Calculated properties

gaseous OsF4⁻, anion of: osmium tetrafluoride
functional: ωB97M-V//ωB97X-D3(BJ)
spin multiplicity of the ground state: 4